{"compound": "In7Pt3", "space_group": "Im-3m, #229", "system": "substitutional tin on the platinum site, substitution level 1/12", "method": "r2SCAN+rVV10", "density of states N(E) averaged over approximately EF ± 0.4 eV [states/eV per atom]": 0.228}
{"compound": "Mg2LaZn2", "space_group": "I4/mmm", "system": "(100) surface, 8.6 Å film", "method": "LDA", "density of states N(E) averaged over approximately EF ± 0.2 eV [states/eV per atom]": 0.849}
{"compound": "GaVO3", "space_group": "Cmcm, #63", "method": "HSE06", "remark": "not the ground state", "unit-cell parameter a [Å]": 3.110, "length of lattice vector b [Å]": 12.10, "c [Å]": 5.351, "volumetric mass density [g/cc]": 5.562, "mean nearest-neighbour distance [Å]": 1.886, "shortest nearest-neighbor distance [Å]": 1.846}
{"compound": "SrBa2SeO6 (110)", "space_group": "Fm-3m, #225", "system": "8.8 Å thick", "method": "mBEEF", "remark": "doubtful: it includes the strain energy of another functional's geometry", "γ_surf [J/m2]": 1.2}
{"compound": "Y2Rh3Au", "space_group": "R-3m", "method": "LDA", "density of states N(E) averaged over approximately EF ± 0.4 eV [states/eV per atom]": 0.805}
{"compound": "BiGaO3", "space_group": "Pcca", "system": "Hf substituting for Bi, 1 in 8", "method": "SevenNet-0 (machine-learned potential)", "substitution energy E_sub [eV]": -5.0}
{"compound": "Sn2HfS4Se2", "space_group": "C2/m, #12", "method": "r2SCAN+D3(BJ)", "unit-cell parameter a [Å]": 19.22, "length of lattice vector b [Å]": 3.699, "c [Å]": 6.083, "volumetric mass density [g/cc]": 5.394, "mean nearest-neighbour distance [Å]": 2.594, "lattice angle β of the conventional cell [deg]": 91.33}
{"compound": "NbWS4", "space_group": "P1", "system": "neutral H interstitial, 36-atom cell, from the pure elements", "method": "PET-OMat-S (machine-learned potential)", "remark": "doubtful: it includes the strain energy of another functional's geometry", "ΔEf [eV]": 0.0}
{"compound": "SnRh3", "space_group": "P6_3/mmc, #194", "method": "LDA", "density of states N(E) averaged over approximately EF ± 0.2 eV [states/eV per atom]": 0.848}
{"compound": "Zn2Cd4Se3Te3", "space_group": "P3m1, #156", "system": "substitutional bismuth on the cadmium site (site 3 of 4), substitution level 1/12", "method": "r2SCAN+D4+SOC", "remark": "doubtful: it includes the strain energy of another functional's geometry", "substitution energy E_sub [eV]": 2.3}
{"compound": "InTi3", "system": "(10-10)-cut slab, slab thickness of about 10 Å", "method": "PBEsol", "remark": "doubtful: the cells may differ in a second way, such as a distortion that only some of them made, so their differences needn't come from the stated change", "work function φ [eV]": 4.2}
{"compound": "AlZnPdRh (110)", "space_group": "P4mm, #99", "system": "8.5 Å thick", "method": "PET-MAD-S 1.6 (machine-learned potential)", "γ_surf [J/m2]": 1.7}